First-principles data

According to r²SCAN, a Ga atom (bonded to 4 O; 3.72 Å from the defect) at interstitial H (charge -1; as a hydroxyl; nearest metals In at 2.4 Å, Ga at 2.5 Å, Ga at 2.7 Å, In at 2.8 Å and In at 2.8 Å) in amorphous In-Ga-Zn oxide (In:Ga:Zn = 1:4:1) (remark: not checked against measurements; a learned potential made the glass; metals trap two of the electrons, and in HSE06 such forms are almost never as stable as charge +1; includes a lasting rearrangement of the glass; without the cell's charged background, about 0.2 eV higher per unit of positive charge; with the core hole its sign may differ) has an initial-state Ga 1s core-level binding energy shift relative to the Ga average in the defect-free film of 0.34 eV and a ΔEB(Ga 1s, initial state) with respect to the same site in the defect-free cell of 0.09 eV.